DFT results

* Hf3Cu4Si2 (P-62m): r2SCAN net magnetic moment μ 0.00 Bohr magnetons per atom
* MgC₂₀N₂F₂₈ (P-1), Ag_Mg: r²SCAN+rVV10, against HSE06's band edges defect donor level below the conduction band edge 4.92 eV, defect acceptor level above the valence band edge 1.77 eV, ionisation energy of the defect's deepest level with respect to the closer band edge 1.77 eV, defect emission peak energy 3.05 eV, defect capture barrier Eb (classical) 9.42 eV
* intermetallic NiPdGa (C2/m): r2SCAN net magnetic moment μ 0.00 Bohr magnetons per atom
* gadolinium nickel germanide (GdNiGe) (Pnma): r2SCAN shear elastic modulus 58 GPa, Young's modulus 147 GPa
* intermetallic Sc₅MgCo₄ (P4/mmm): r2SCAN density ρ 4.67 g/cc, ΔE vs. competing phases 3 meV/atom, cohesive energy per atom 4.35 eV/atom, density of states at the Fermi energy 0.37 per eV per atom
* yttrium molybdenum carbide (YMoC₂) (Pnma): r²SCAN+rVV10 bulk elastic modulus 209 GPa
* yttrium nickel germanide (Y₂NiGe₄) (Amm2), ISPIN = 1: r2SCAN density ρ 6.49 g/cc, cohesive energy per atom 4.78 eV/atom, density of states at the Fermi energy 0.317 per eV per atom
* cadmium hydroxyfluoride (Pmn2₁): DD-RSH-CAM theoretical DD-RSH-CAM band gap 6.20 eV